First-principles data

Q: What does SevenNet-l3i5 (machine-learned potential) give for PtPdNi2SiGe3 (space group Pm, #6) (uniaxially strained by -2.4% along [001])?
A: The energy relative to the unstrained cell is 1.144 meV/atom and the uniaxial stress, positive in tension is -1.021 GPa.

Q: What does PET-OMAD-S (machine-learned potential) give for the Pt-Ag-Zn compound Pt6Ag2Zn (space group Fmmm, #69) (+3.6% (001) biaxial strain)?
A: The energy relative to the unstrained cell is 24.30 meV/atom and the mean in-plane stress, positive in tension is 6.158 GPa.

Q: What does PET-OMat-S (machine-learned potential) give for rock-salt TlCl (space group Fm-3m, #225) (-2% (110) biaxial strain)?
A: The energy relative to the unstrained cell is 2.478 meV/atom and the mean in-plane stress, positive in tension is -0.594 GPa.

Task: estimate the GGA-PBEsol result for a 2D sheet of ordered GeSe0.5Te0.5 (biaxially strained in plane by +0.75%).
Answer: energy relative to the unstrained cell 0.740 meV/atom and mean in-plane stress, positive in tension 0.471 N/m

Task: estimate the rVV10 result for C5H4F2OS2 (space group C2/c, #15) ((100) in-plane biaxial strain of +1.5%, no out-of-plane cell relaxation).
Answer: energy relative to the unstrained cell 0.573 meV/atom and mean in-plane stress, positive in tension 0.467 GPa

Task: estimate the MEAM (force field) result for the Ni-Co compound Ni2Co7 (space group Immm, #71) ((100) in-plane biaxial strain of +2%, no out-of-plane cell relaxation).
Answer: energy relative to the unstrained cell 11.91 meV/atom and mean in-plane stress, positive in tension 8.225 GPa

Task: estimate the r2SCAN meta-GGA result for InGaAlSb3 (space group Cm) (+1.5% uniaxial strain along [001]).
Answer: energy relative to the unstrained cell 1.200 meV/atom and uniaxial stress, positive in tension 0.837 GPa

Q: What does MACE-MPA-0 (machine-learned potential) give for Nb11Ru (space group Immm) (-1.5% uniaxial strain along [010])?
A: The energy relative to the unstrained cell is 2.977 meV/atom and the uniaxial stress, positive in tension is -3.551 GPa.